First-principles data

formula & space group & method & g(E_F) [per eV per atom] \\
\hline
Ti2InC (titanium indium carbide) & P63/mmc, no. 194 & r2SCAN & 0.28 \\